Simulation summary

Compound, Space group, Case, Method, Remark, Result
ordered Si0.5Sn0.5, "Imm2, no. 44", -, LDA, -, volume 26 Å³ per atom
Ti3VSi8, C222, "Ta substituting for Ti (site 2 of 2), 1 in 6", rev-vdW-DF2, doubtful: it includes the strain energy of another functional's geometry, substitution energy 0.3 eV
HfSSe, C2/m, "sheet, 3 layers", r2SCAN+D3(BJ), -, cleavage energy 0.3 J/m²
TiVO4, "Cmmm, no. 65", "(100) surface plane, film 12.9 angstroms in thickness", PBEsol, -, density of states within about 0.2 eV of the Fermi level 0.294 states/eV per atom; spin polarisation near the Fermi level 95.34 %; largest spin moment on one atom 0.687 μB